{"formula": "EtI adsorbed on hydroxylated monoclinic HfO2(-111), with 2.3 terminal OH and 2.3 bridging OH per nm²", "case": "not dissociated, surface concentration 0.76E14 cm-2", "xc": "r2SCAN+rVV10", "d_min(I_ads-Hf_surf) [Å]": 3.20, "largest change in iodine-carbon bond length on adsorption [Å]": 0.014, "largest change in C-C bond length on adsorption [Å]": -0.003, "largest change in carbon-hydrogen bond length on adsorption [Å]": 0.001}